First-principles data

Ti4Mo3 [R-3m], (0001) surface, 12.8 Å film; r²SCAN+SOC (remark: doubtful: it includes the strain energy of another functional's geometry); surface formation energy: 2.81 J/m^2
IrNi3CuAl5(110) surface [P4mm], 6.2 Å film; MACE-MPA-0 (machine-learned potential); surface formation energy: 1.46 J/m^2
MgLa2HfO6 [R-3], (11-20) surface, 11.4 Å film; BEEF-vdW (remark: doubtful: it includes the strain energy of another functional's geometry); surface formation energy: 1.12 J/m^2
Y2Pd6B(0001) surface [R-3m], 9.3 Å film; r²SCAN+SOC (remark: doubtful: it includes the strain energy of another functional's geometry); surface formation energy: 1.36 J/m^2
CdHg2Zn2S5(11-20) surface [R3m], 6.0 Å film; r²SCAN+SOC (remark: doubtful: it includes the strain energy of another functional's geometry); surface formation energy: 0.36 J/m^2
C14 Laves phase KNa2(10-10) surface, 6.3 Å film; DFT-HSE06 (remark: doubtful: it includes the strain energy of another functional's geometry); surface formation energy: 0.16 J/m^2
GdTlSe2(11-20) surface [R-3m], 8.3 Å film; DFT-r2SCAN (remark: doubtful: it includes the strain energy of another functional's geometry); surface formation energy: 0.60 J/m^2
LaCo2(11-20) surface [P6/mmm], 5.8 Å film; CHGNet 0.3.0 (machine-learned potential); surface formation energy: 1.02 J/m^2
LaInOSe2 [Aem2], (110) surface, 10.6 Å film; DFT-HSE06; surface formation energy: 0.50 J/m^2
Ba4N2HBr [R-3m], (11-20) surface, 6.0 Å film; TM (remark: doubtful: it includes the strain energy of another functional's geometry); surface formation energy: 0.66 J/m^2
Ba2MgAsSb(100) surface [Cmc21], 4.7 Å film; r²SCAN+rVV10+SOC (remark: doubtful: it includes the strain energy of another functional's geometry); surface formation energy: 0.65 J/m^2
Au3Sb2 [R-3m], (11-20) surface, 4.0 Å film; DFT (LDA) (remark: doubtful: it includes the strain energy of another functional's geometry); surface formation energy: 0.91 J/m^2
Ru3PtGa4(10-10) surface [R-3m], 3.7 Å film; r²SCAN+D3(BJ) (remark: doubtful: it includes the strain energy of another functional's geometry); surface formation energy: 2.30 J/m^2
Sc3Ru2IrAl3(10-10) surface [P-62m], 5.9 Å film; PET-OMat-S (machine-learned potential); surface formation energy: 1.59 J/m^2
Au6CuAl2(001) surface [Fmmm], 6.2 Å film; EAM (force field); surface formation energy: 0.98 J/m^2
MgScZnIn(110) surface [F-43m], 12.0 Å film; PET-OMat-S (machine-learned potential); surface formation energy: 0.71 J/m^2
CrB-type HfAl(110) surface, 12.3 Å film; vdW-DF-cx (remark: doubtful: it includes the strain energy of another functional's geometry); surface formation energy: 2.43 J/m^2
In2AlAs3(10-10) surface [P63mc], 3.6 Å film; DFT-HSE06; surface formation energy: 0.43 J/m^2
ScZrGe(001) surface [P4/nmm], 7.5 Å film; DFT (LDA) (remark: doubtful: it includes the strain energy of another functional's geometry); surface formation energy: 1.13 J/m^2
LaAuS2(001) surface [Pmma], 11.5 Å film; HISS (remark: doubtful: it includes the strain energy of another functional's geometry); surface formation energy: 0.30 J/m^2
Sr2Pd(101) surface [I4/mcm], 10.1 Å film; DFT-PBEsol; surface formation energy: 0.51 J/m^2
PtGaGe(110) surface [F-43m], 8.4 Å film; DFT-PBEsol; surface formation energy: 1.14 J/m^2
Ta2Nb2Ru(110) surface [I4/mmm], 4.5 Å film; DFT-HSE06 (remark: doubtful: it includes the strain energy of another functional's geometry); surface formation energy: 2.70 J/m^2
RuNi2Cu2(11-20) surface [R-3m], 6.4 Å film; rMS-RPBEl (remark: doubtful: it includes the strain energy of another functional's geometry); surface formation energy: 2.20 J/m^2
full-Heusler Co2MnGa(110) surface, 8.0 Å film; DFT-r2SCAN (remark: doubtful: it includes the strain energy of another functional's geometry); surface formation energy: 2.21 J/m^2
V3Mo2Ru [P4/mmm], (110) surface, 6.4 Å film; DFT-r2SCAN; surface formation energy: 3.02 J/m^2
TiPdSi [Pnma], (010) surface, 7.5 Å film; r²SCAN+D3(BJ); surface formation energy: 2.80 J/m^2
Pd4Cu3Sn2(100) surface [C2/m], 8.0 Å film; SevenNet-l3i5 (machine-learned potential); surface formation energy: 1.18 J/m^2
MnFeAl2(110) surface [Cmcm], 12.2 Å film; DFT-HSE06 (remark: doubtful: it includes the strain energy of another functional's geometry); surface formation energy: 1.21 J/m^2
NiCu3(11-20) surface [P-6m2], 6.2 Å film; PET-OMat-S (machine-learned potential); surface formation energy: 1.87 J/m^2
PdSe2(001) surface [Pa-3], 12.5 Å film; DFT (LDA) (remark: doubtful: it includes the strain energy of another functional's geometry); surface formation energy: 0.69 J/m^2
LaY2Cu(110) surface [P4/mmm], 9.9 Å film; vdW-DF-C09 (remark: doubtful: it includes the strain energy of another functional's geometry); surface formation energy: 1.25 J/m^2